DFT results

1. Sr2NiReO6 (No. 225): GGA-PBEsol (remark: doubtful) formation energy -2.2 eV/atom
2. In2TeSe (No. 160): PBE+D3(BJ) formation energy -0.4 eV/atom
3. Ba2ZrTiO6 (No. 225): LDA formation energy -3.6 eV/atom
4. SrBaZr2O6 (No. 38): vdW-DF-cx (remark: doubtful) formation energy -3.6 eV/atom
5. Sn2Bi2Te5 (No. 160): GGA-PBE (remark: doubtful: it includes the strain energy of another functional's geometry) formation energy -0.2 eV/atom
6. VTi2Si6 (Fmmm): SevenNet-l3i5 (machine-learned potential) formation energy -0.4 eV/atom
7. TaTi2Se6 (No. 12): LDA (remark: doubtful: it includes the strain energy of another functional's geometry) formation energy -1.0 eV/atom
8. YAl2N3 (No. 164): PET-MAD-S 1.6+D3(BJ) (machine-learned potential) formation energy -1.5 eV/atom
9. Ni4GeAs8 (No. 88): GGA-PBE formation energy 0.0 eV/atom
10. Sr4Mn6O18I (No. 197): PBE+U formation energy -2.0 eV/atom
11. tetragonal double perovskite Sr2GaSbO6: MACE-MPA-0 (machine-learned potential) formation energy -2.4 eV/atom
12. L21 TmAu2In: MACE-MPA-0 (machine-learned potential) formation energy -0.7 eV/atom
13. CdZnSiO4 (No. 51): MACE-MPA-0+D3(BJ) (machine-learned potential) formation energy -1.9 eV/atom
14. ScGaO3 (No. 12): GGA-PBEsol formation energy -2.7 eV/atom
15. TaNbN2 (No. 44): GGA-PBEsol formation energy -1.6 eV/atom
16. NiZnS2 (No. 12): PET-OMat-S (machine-learned potential) formation energy -0.4 eV/atom
17. In3Ga (No. 65): PET-OMAD-S (machine-learned potential) (remark: doubtful: it relaxed to a cell whose proportions differ from the given one's by over 8%) formation energy 0.0 eV/atom
18. SrCaNb2O6 (No. 123): GGA-PBEsol formation energy -2.9 eV/atom
19. ZrPtGe2Si2 (No. 5): LDA (remark: doubtful: it includes the strain energy of another functional's geometry) formation energy -0.3 eV/atom
20. ZrSiS4 (No. 65): PW91 formation energy -0.9 eV/atom
21. MgRuSn4 (I4/mcm): SevenNet-l3i5 (machine-learned potential) formation energy -0.2 eV/atom
22. TaNb3Si2C6 (P3m1): PET-OMAD-S (machine-learned potential) formation energy 0.0 eV/atom
23. D019 Ti3Sn: GGA-PBEsol formation energy -0.4 eV/atom
24. CsKNO8Br (I-4m2): LDA formation energy -0.5 eV/atom